{"compound": "monoclinic zirconia", "system": "pair made of Ga incorporated on the Zr sublattice and Al incorporated on the Zr sublattice, charge -1, spin 1/2, about C1 symmetry, nucleus: Zr with 7 O at 2.05 to 2.28 Å, 3.44 Å from the atom with the most spin", "method": "HSE06", "remark": "this charge is never the stable one; the isotropic part is numerically unsure by about 3 MHz; the isotropic part lacks core polarization", "⁹¹Zr hyperfine interaction tensor eigenvalue closest to zero [MHz]": 1.65, "intermediate-magnitude principal value of the ⁹¹Zr hyperfine tensor [MHz]": 2.28, "zirconium-91 principal hyperfine coupling (largest in magnitude) [MHz]": 2.58}